We ran DFT-r2SCAN on a Ga atom (neighbours O at 1.79, 1.86, 1.88 and 1.88 Å; nearest metal Zn at 2.83 Å; 2.54 Å from the defect) at interstitial H (charge 0; as H on metal; nearest metals Ga at 1.8 Å, Ga at 2.5 Å, Zn at 2.7 Å, Zn at 3.1 Å and Zn at 3.3 Å) in amorphous In-Ga-Zn oxide (In:Ga:Zn = 1:3:6) (remark: a learned potential made the glass; this form is never the stable one in HSE06) and found that its s-like net spin within the atom's PAW radius is -0.002 electrons, its np↑ − np↓ within the atomic PAW sphere is -0.003 electrons and its d-projected spin population within the atomic PAW sphere is 0.001 electrons.
When an In atom (neighbours O at 2.04, 2.09, 2.09 and 2.60 Å; nearest metal Ga at 3.20 Å; 1.72 Å from the defect) at an O vacancy (charge +1; the missing O was bonded to 2 In and 1 Ga; nearest metals In at 1.7 Å, Ga at 1.9 Å, In at 2.3 Å, Ga at 3.7 Å and Ga at 3.7 Å) in amorphous InGaZnO4 is calculated with LAK on r2SCAN geometries (remark: a learned potential made the glass; this form is never the stable one in HSE06), the s-like net spin within the atom's PAW radius is 0.033 electrons, the np↑ − np↓ within the atomic PAW sphere is 0.057 electrons and the d-projected spin population within the atomic PAW sphere is 0.011 electrons.
We ran DFT-r2SCAN on an O atom (neighbours Ga at 1.84 Å (which has 4 O), Ga at 1.91 Å (4 O), Zn at 2.15 Å (4 O); 1.6 Å from the defect) at an O vacancy (charge +1; the missing O was bonded to 3 Ga; nearest metals Ga at 1.6 Å, Ga at 2.0 Å, Ga at 2.1 Å, Zn at 3.1 Å and Ga at 3.1 Å) in amorphous Ga-Zn-O with Ga:Zn = 5:1 (remark: a learned potential made the glass; this form is never the stable one in HSE06) and found that its s-like net spin within the atom's PAW radius is 0.006 electrons and its np↑ − np↓ within the atomic PAW sphere is 0.047 electrons.
When a Zn atom (neighbours O at 1.90, 1.96, 1.98 and 2.05 Å; nearest metal Zn at 2.84 Å; 4.66 Å from the defect) at interstitial H (charge 0; as H on metal; nearest metals Zn at 1.6 Å, In at 2.2 Å, Ga at 2.5 Å, Ga at 3.1 Å and Ga at 3.2 Å) in amorphous mixed oxide of indium, gallium and zinc in the atomic proportions 1:3:2 is calculated with DFT-r2SCAN (remark: a learned potential made the glass; the structure isn't a minimum in HSE06; this form is never the stable one in HSE06), the s-like net spin within the atom's PAW radius is -0.004 electrons, the np↑ − np↓ within the atomic PAW sphere is -0.003 electrons and the d-projected spin population within the atomic PAW sphere is 0.041 electrons.
We ran HSE06 on r2SCAN geometries on an O atom (neighbours Ga at 1.84 Å (which has 3 O), Ga at 1.89 Å (4 O), Ga at 1.99 Å (5 O); 2.83 Å from the defect) at an O vacancy (charge +1; the missing O was bonded to 3 Ga; nearest metals Ga at 1.8 Å, Ga at 1.8 Å, Ga at 2.0 Å, Ga at 3.3 Å and Ga at 3.5 Å) in amorphous In-Ga oxide (In:Ga = 1:5) (remark: a learned potential made the glass; this form is never the stable one in HSE06) and found that its s-like net spin within the atom's PAW radius is 0.006 electrons and its np↑ − np↓ within the atomic PAW sphere is 0.045 electrons.
When a Zn atom (neighbours O at 1.96, 1.99, 1.99 and 2.06 Å; nearest metal Ga at 2.82 Å; 4.5 Å from the defect) at an O vacancy (charge +1; the missing O was bonded to 1 Ga and 2 Zn; nearest metals Zn at 1.5 Å, Ga at 2.0 Å, Zn at 2.8 Å, Ga at 3.0 Å and Zn at 3.1 Å) in amorphous Ga-Zn oxide (Ga:Zn = 2:1) is calculated with DFT-r2SCAN (remark: a learned potential made the glass; this form is never the stable one in HSE06), the s-like net spin within the atom's PAW radius is 0.003 electrons, the np↑ − np↓ within the atomic PAW sphere is 0.002 electrons and the d-projected spin population within the atomic PAW sphere is 0.001 electrons.
When a Ga atom (neighbours O at 1.82, 1.83 and 1.83 Å; nearest metal Ga at 2.61 Å; 4.83 Å from the defect) with the most spin in its sphere at an O vacancy holding one H (charge 0; as H on metal; the missing O was bonded to 3 Ga; nearest metals Ga at 1.7 Å, Ga at 1.8 Å, Ga at 2.4 Å, Ga at 3.0 Å and Ga at 3.2 Å) in Ga2O3 in the amorphous phase is calculated with HSE06 on r2SCAN geometries (remark: a learned potential made the glass; this form is never the stable one in HSE06), the s-like net spin within the atom's PAW radius is 0.062 electrons, the np↑ − np↓ within the atomic PAW sphere is 0.098 electrons and the d-projected spin population within the atomic PAW sphere is 0.016 electrons.
We ran DFT-r2SCAN on an In atom (neighbours O at 2.10, 2.11, 2.12, 2.20, 2.30 and 2.39 Å; nearest metal In at 3.15 Å; 5.21 Å from the defect) at an O vacancy (charge +1; the missing O was bonded to 3 In; nearest metals In at 1.7 Å, In at 2.1 Å, In at 2.7 Å, In at 3.0 Å and In at 3.5 Å) in amorphous mixed oxide of indium, gallium and zinc in the atomic proportions 10:1:1 (remark: a learned potential made the glass; the structure isn't a minimum in HSE06; this form is never the stable one in HSE06) and found that its s-like net spin within the atom's PAW radius is 0.002 electrons, its np↑ − np↓ within the atomic PAW sphere is 0.002 electrons and its d-projected spin population within the atomic PAW sphere is 0.001 electrons.
When a Ga atom (neighbours O at 1.87, 1.88, 1.90, 1.96 and 2.12 Å; nearest metal Ga at 2.93 Å; 2.51 Å from the defect) at interstitial H (charge 0; as H on metal; nearest metals Ga at 2.1 Å, Ga at 2.5 Å, In at 2.5 Å, Ga at 2.6 Å and Ga at 3.1 Å) in amorphous In-Ga-O with In:Ga = 1:2 is calculated with DFT-r2SCAN (remark: a learned potential made the glass; this form is never the stable one in HSE06), the s-like net spin within the atom's PAW radius is -0.002 electrons, the np↑ − np↓ within the atomic PAW sphere is -0.003 electrons and the d-projected spin population within the atomic PAW sphere is 0.001 electrons.
When a Zn atom (neighbours O at 1.96, 1.99, 2.01 and 2.04 Å; nearest metal Zn at 2.80 Å; 2.01 Å from the defect) at an O vacancy (charge +1; the missing O was bonded to 2 In and 2 Zn; nearest metals Zn at 2.0 Å, In at 2.0 Å, In at 2.4 Å, Zn at 2.8 Å and In at 3.4 Å) in amorphous In-Ga-Zn oxide (In:Ga:Zn = 2:1:3) is calculated with DFT-r2SCAN (remark: a learned potential made the glass; it may ionize in a larger cell; this form is never the stable one in HSE06), the s-like net spin within the atom's PAW radius is 0.004 electrons, the np↑ − np↓ within the atomic PAW sphere is 0.003 electrons and the d-projected spin population within the atomic PAW sphere is 0.006 electrons.
When an O atom (neighbours Ga at 1.90 Å (which has 4 O), Ga at 1.92 Å (4 O), Ga at 2.12 Å (4 O), Zn at 2.38 Å (5 O); 1.84 Å from the defect) at an O vacancy (charge +1; the missing O was bonded to 1 Ga and 2 Zn; nearest metals Ga at 1.6 Å, Zn at 1.6 Å, Zn at 2.5 Å, Ga at 3.3 Å and Ga at 3.3 Å) in amorphous Ga-Zn-O with Ga:Zn = 1:1 is calculated with HSE06 on r2SCAN geometries (remark: a learned potential made the glass; this form is never the stable one in HSE06), the s-like net spin within the atom's PAW radius is 0.012 electrons and the np↑ − np↓ within the atomic PAW sphere is 0.075 electrons.
When an In atom (neighbours O at 2.04, 2.11, 2.13 and 2.13 Å; H at 1.86 Å; nearest metal In at 3.27 Å; 1.86 Å from the defect) at interstitial H (charge 0; as H on metal; nearest metals In at 1.9 Å, Ga at 2.5 Å, In at 3.0 Å, Zn at 3.2 Å and In at 3.3 Å) in amorphous mixed oxide of indium, gallium and zinc in the atomic proportions 2:1:1 is calculated with LAK on r2SCAN geometries (remark: a learned potential made the glass; the structure isn't a minimum in HSE06; this form is never the stable one in HSE06), the s-like net spin within the atom's PAW radius is -0.018 electrons, the np↑ − np↓ within the atomic PAW sphere is -0.002 electrons and the d-projected spin population within the atomic PAW sphere is 0.035 electrons.
When a Zn atom (neighbours O at 1.92, 1.95 and 1.98 Å; H at 1.63 Å; nearest metal Zn at 2.82 Å; 1.63 Å from the defect) at an O vacancy holding two H (charge +1; as two H on metals; the missing O was bonded to 1 In and 3 Zn; nearest metals Zn at 1.9 Å, Zn at 2.1 Å, Zn at 2.2 Å, In at 2.4 Å and Zn at 3.0 Å) in amorphous In-Zn-O with In:Zn = 1:3 is calculated with HSE06 on r2SCAN geometries (remark: a learned potential made the glass; the structure isn't a minimum in HSE06; this form is never the stable one in HSE06), the s-like net spin within the atom's PAW radius is 0.008 electrons, the np↑ − np↓ within the atomic PAW sphere is 0.022 electrons and the d-projected spin population within the atomic PAW sphere is 0.017 electrons.
We ran DFT-r2SCAN on an O atom (neighbours Zn at 1.95 Å (which has 4 O), In at 2.14 Å (5 O), In at 2.14 Å (4 O); 2.79 Å from the defect) at an O vacancy holding one H (charge 0; as H on metal; the missing O was bonded to 3 In and 1 Zn; nearest metals Zn at 1.9 Å, In at 2.5 Å, Zn at 2.6 Å, In at 2.6 Å and In at 2.8 Å) in amorphous mixed oxide of indium, gallium and zinc in the atomic proportions 5:1:6 (remark: a learned potential made the glass; the structure isn't a minimum in HSE06; it may ionize in a larger cell; this form is never the stable one in HSE06) and found that its s-like net spin within the atom's PAW radius is 0.005 electrons and its np↑ − np↓ within the atomic PAW sphere is 0.063 electrons.
We ran DFT-r2SCAN on an In atom (neighbours O at 2.10, 2.11, 2.14, 2.19 and 2.21 Å; nearest metal Ga at 3.02 Å; 6.35 Å from the defect) at interstitial H (charge 0; as H on metal; nearest metals Zn at 1.7 Å, Zn at 2.6 Å, Ga at 2.9 Å, Ga at 3.2 Å and Zn at 3.3 Å) in amorphous mixed oxide of indium, gallium and zinc in the atomic proportions 1:2:1 (remark: a learned potential made the glass; the structure isn't a minimum in HSE06; this form is never the stable one in HSE06) and found that its s-like net spin within the atom's PAW radius is 0.001 electrons, its np↑ − np↓ within the atomic PAW sphere is 0.001 electrons and its d-projected spin population within the atomic PAW sphere is 0.000 electrons.
When an In atom (neighbours O at 2.07, 2.12, 2.15, 2.20 and 2.34 Å; nearest metal Ga at 2.93 Å; 2.23 Å from the defect) at an O vacancy (charge +1; the missing O was bonded to 3 In and 1 Ga; nearest metals In at 2.1 Å, In at 2.2 Å, In at 2.5 Å, Ga at 3.2 Å and Ga at 3.2 Å) in amorphous In-Ga-O with In:Ga = 1:1 is calculated with DFT-r2SCAN (remark: a learned potential made the glass; this form is never the stable one in HSE06), the s-like net spin within the atom's PAW radius is 0.027 electrons, the np↑ − np↓ within the atomic PAW sphere is 0.021 electrons and the d-projected spin population within the atomic PAW sphere is 0.007 electrons.
When an In atom (neighbours O at 2.09, 2.13, 2.15, 2.24 and 2.25 Å; nearest metal Zn at 3.22 Å; 2.18 Å from the defect) at an O vacancy (charge +1; the missing O was bonded to 2 In and 2 Zn; nearest metals Zn at 1.7 Å, In at 2.1 Å, In at 2.2 Å, Zn at 2.9 Å and Zn at 3.4 Å) in amorphous mixed oxide of indium, gallium and zinc in the atomic proportions 5:1:3 is calculated with DFT-r2SCAN (remark: a learned potential made the glass; the structure isn't a minimum in HSE06; it may ionize in a larger cell; this form is never the stable one in HSE06), the s-like net spin within the atom's PAW radius is 0.007 electrons, the np↑ − np↓ within the atomic PAW sphere is 0.009 electrons and the d-projected spin population within the atomic PAW sphere is 0.008 electrons.
We ran LAK on r2SCAN geometries on an O atom (neighbours In at 2.13 Å (which has 4 O), In at 2.28 Å (6 O), In at 2.31 Å (6 O), In at 2.35 Å (5 O); 2.76 Å from the defect) at an O vacancy (charge +1; the missing O was bonded to 2 In and 2 Zn; nearest metals Zn at 2.0 Å, In at 2.1 Å, In at 2.3 Å, Zn at 2.4 Å and In at 3.2 Å) in amorphous In-Ga-Zn oxide (In:Ga:Zn = 1:1:2) (remark: a learned potential made the glass; this form is never the stable one in HSE06) and found that its s-like net spin within the atom's PAW radius is 0.006 electrons and its np↑ − np↓ within the atomic PAW sphere is 0.047 electrons.
We ran HSE06 on r2SCAN geometries on a Zn atom (neighbours O at 1.87, 1.93 and 1.94 Å; nearest metal Ga at 2.79 Å; 1.6 Å from the defect) at an O vacancy (charge +1; the missing O was bonded to 1 Ga and 2 Zn; nearest metals Zn at 1.6 Å, Ga at 1.8 Å, Zn at 2.4 Å, Ga at 3.2 Å and Zn at 3.4 Å) in amorphous Ga-Zn oxide (Ga:Zn = 1:2) (remark: a learned potential made the glass; this form is never the stable one in HSE06) and found that its s-like net spin within the atom's PAW radius is 0.024 electrons, its np↑ − np↓ within the atomic PAW sphere is 0.047 electrons and its d-projected spin population within the atomic PAW sphere is 0.016 electrons.
We ran HSE06 on r2SCAN geometries on an O atom (neighbours In at 2.11 Å (which has 5 O), In at 2.17 Å (5 O), In at 2.28 Å (5 O), In at 2.33 Å (5 O); 2.75 Å from the defect) at an O vacancy (charge +1; the missing O was bonded to 4 In; nearest metals In at 2.0 Å, In at 2.2 Å, In at 2.3 Å, In at 3.0 Å and Ga at 3.2 Å) in amorphous In-Ga-O with In:Ga = 3:1 (remark: a learned potential made the glass; it may ionize in a larger cell; this form is never the stable one in HSE06) and found that its s-like net spin within the atom's PAW radius is 0.009 electrons and its np↑ − np↓ within the atomic PAW sphere is 0.047 electrons.
We ran HSE06 on r2SCAN geometries on an H atom (neighbours Zn at 1.64 Å (which has 3 O), Zn at 1.73 Å (4 O); nearest O at 2.68 and 2.73 Å) at an O vacancy holding one H (charge 0; as H on metal; the missing O was bonded to 4 Zn; nearest metals Zn at 1.5 Å, Zn at 2.3 Å, Zn at 2.9 Å, Zn at 3.1 Å and Zn at 3.2 Å) in amorphous mixed oxide of indium, gallium and zinc in the atomic proportions 1:1:4 (remark: a learned potential made the glass; it may ionize in a larger cell; this form is never the stable one in HSE06) and found that its s-like net spin within the atom's PAW radius is 0.004 electrons.
We ran HSE06 on r2SCAN geometries on a Ga atom (neighbours O at 1.84, 1.85 and 1.89 Å; nearest metal Zn at 3.12 Å; 1.8 Å from the defect) with the most spin in its sphere at an O vacancy (charge +1; the missing O was bonded to 2 In, 1 Ga and 1 Zn; nearest metals Ga at 1.8 Å, Zn at 1.9 Å, In at 2.7 Å, In at 2.8 Å and Zn at 3.3 Å) in amorphous In-Ga-Zn oxide (In:Ga:Zn = 2:1:2) (remark: a learned potential made the glass; this form is never the stable one in HSE06) and found that its s-like net spin within the atom's PAW radius is 0.051 electrons, its np↑ − np↓ within the atomic PAW sphere is 0.067 electrons and its d-projected spin population within the atomic PAW sphere is 0.014 electrons.
We ran DFT-r2SCAN on an O atom (neighbours Zn at 1.91 Å (which has 4 O), Zn at 2.00 Å (4 O), In at 2.15 Å (5 O), In at 2.27 Å (4 O); 2.49 Å from the defect) at an O vacancy holding one H (charge 0; as H on metal; the missing O was bonded to 1 In and 3 Zn; nearest metals In at 1.9 Å, Zn at 1.9 Å, In at 2.4 Å, In at 2.6 Å and Zn at 3.2 Å) in amorphous In-Zn-O with In:Zn = 1:2 (remark: a learned potential made the glass; it may ionize in a larger cell; this form is never the stable one in HSE06) and found that its s-like net spin within the atom's PAW radius is 0.007 electrons and its np↑ − np↓ within the atomic PAW sphere is 0.068 electrons.
We ran LAK on r2SCAN geometries on an In atom (neighbours O at 2.11, 2.11, 2.17, 2.19, 2.26 and 2.57 Å; nearest metal Ga at 3.29 Å; 5.13 Å from the defect) at an O vacancy (charge +1; the missing O was bonded to 1 Ga and 2 Zn; nearest metals Ga at 1.8 Å, Zn at 2.0 Å, Zn at 2.3 Å, Ga at 3.2 Å and Ga at 3.5 Å) in amorphous mixed oxide of indium, gallium and zinc in the atomic proportions 1:4:1 (remark: a learned potential made the glass; this form is never the stable one in HSE06) and found that its s-like net spin within the atom's PAW radius is 0.003 electrons, its np↑ − np↓ within the atomic PAW sphere is 0.002 electrons and its d-projected spin population within the atomic PAW sphere is 0.000 electrons.
We ran LAK on r2SCAN geometries on an O atom (neighbours Ga at 1.85 Å (which has 4 O), Ga at 1.90 Å (3 O), Zn at 1.91 Å (3 O); 2.63 Å from the defect) at an O vacancy holding one H (charge 0; as H on metal; the missing O was bonded to 1 Ga and 3 Zn; nearest metals Zn at 1.7 Å, Ga at 1.8 Å, Zn at 2.0 Å, In at 3.2 Å and Ga at 3.5 Å) in amorphous mixed oxide of indium, gallium and zinc in the atomic proportions 3:2:1 (remark: a learned potential made the glass; this form is never the stable one in HSE06) and found that its s-like net spin within the atom's PAW radius is 0.005 electrons and its np↑ − np↓ within the atomic PAW sphere is 0.061 electrons.